Within DFT-PBEsol, Pd₇PtGe₄Si₄ (No. 6) is found to have a density of 9.148 g/cm³, a mean distance to the nearest neighbour of 2.456 Å, a β of the conventional cell of 90.13 °, a mean distance from Pt to its 10 nearest neighbours of 2.670 Å and a mean distance from Pd to its 10 nearest neighbours of 2.694 Å.

Within DFT-PBEsol, LaScTaNbO₈ (No. 8) is found to have a density of 6.110 g/cm³, a mean distance to the nearest neighbour of 1.976 Å, a lattice constant a of 14.92 Å, a lattice constant b of 3.888 Å, a lattice constant c of 5.503 Å and a β of the conventional cell of 94.05 °.

YInSc₅N₇ (No. 8) was studied in DFT-PBEsol, where its density equals 5.300 g/cm³, its mean distance to the nearest neighbour equals 2.226 Å, its lattice constant a equals 10.66 Å, its lattice constant b equals 3.222 Å, its lattice constant c equals 9.655 Å and its β of the conventional cell equals 95.99 °.

Within DFT-PBE, Al₁₂P₁₀SbAs (No. 38) is found to have a density of 2.643 g/cm³, a mean distance to the nearest neighbour of 2.397 Å, a lattice constant a of 11.86 Å, a lattice constant b of 7.897 Å, a lattice constant c of 11.14 Å and a mean distance from As to its 4 nearest neighbours of 2.466 Å.

Ga₅Al₃N₃Sb₅ (No. 156) was studied in DFT (LDA), where its density equals 5.355 g/cm³, its mean distance to the nearest neighbour equals 2.249 Å, its lattice constant a equals 3.889 Å, its lattice constant c equals 25.57 Å and its mean distance from Sb to its 4 nearest neighbours equals 2.564 Å.

Within DFT-PBE, Mg₂Zn₂Cd₂SSe₅ (No. 156) is found to have a density of 4.407 g/cm³, a mean distance to the nearest neighbour of 2.544 Å, a lattice constant a of 4.181 Å, a lattice constant c of 20.68 Å, a mean distance from Zn to its 4 nearest neighbours of 2.508 Å and a mean distance from Cd to its 4 nearest neighbours of 2.629 Å.

MgCd₂Co₃O₆ (No. 8) was studied in DFT-PBE, where its density equals 5.404 g/cm³, its mean distance to the nearest neighbour equals 2.002 Å, its lattice constant a equals 12.21 Å, its lattice constant b equals 3.361 Å, its lattice constant c equals 8.080 Å and its β of the conventional cell equals 104.6 °.

Co₃NiSiGe (No. 6) was studied in DFT-r2SCAN, where its density equals 8.497 g/cm³, its mean distance to the nearest neighbour equals 2.326 Å, its lattice constant a equals 4.938 Å, its lattice constant b equals 3.748 Å, its lattice constant c equals 7.102 Å and its β of the conventional cell equals 91.11 °.